Computed values

Compound  Space group  Functional  Density of electronic states at εF [per eV per atom]
LaScIn2  P4/mmm  r2SCAN  0.59
Y6RhAu5  Immm  r2SCAN  0.61
cubic Co4 Hf1 Rh1  F-43m, #216  r2SCAN  0.72
tetragonal Ir1 Mo1 Ta2  P4/mmm, #123  r2SCAN  0.52
orthorhombic Ga2 Ge1 Rh5  Pbam, #55  r2SCAN  0.45
SrPdZn2  R-3m  r2SCAN  0.45
Hf4Mn7Ge6  Im-3m  r2SCAN  0.50
monoclinic Ce2 Cs5 F12  C2/m, #12  r²SCAN+U  0.54
Mn3Co8Si5  Pm-3m  r2SCAN  0.19
orthorhombic Ca2 Cu3 Ga4  Fmmm, #69  r2SCAN  0.44
orthorhombic Au2 La1 Zn5  Immm, #71  r2SCAN  0.44
MgIn5Se8  F-43m  r²SCAN+rVV10  0.20
Ba2CrN3  Cmce  r2SCAN  0.14
tetragonal As2 Ga1 Nb5  I4/mcm, #140  r2SCAN  0.45
rhombohedral Ca3 Cu2 Ni7  R-3m, #166  r2SCAN  0.70
Pd8Ag  I4/mmm  r2SCAN  1.37